Simulation summary

TaOsSb in F-43m was studied in r2SCAN, where its E_hull equals 0.0 meV/atom, its cohesive energy (E_coh) equals 6.55 eV atom⁻¹, its mass density equals 13.78 g/cm³ and its formation energy per atom including spin-orbit coupling equals -0.338 eV atom⁻¹.
hexagonal CeHS in P63/mmc was studied in r2SCAN, where its net magnetic moment μ equals 0.33 μ_B/atom.
Within HSE06, trigonal BiMgF6 in P-31c is found to have a magnitude of the largest Bi magnetic moment within atomic spheres of 0.16 μB and a magnitude of the largest F magnetic moment within atomic spheres of 0.12 μB.
orthorhombic Rb2VCl5 in Fmm2 was studied in r2SCAN+U+rVV10, where its formation energy per atom equals -1.87 eV atom⁻¹.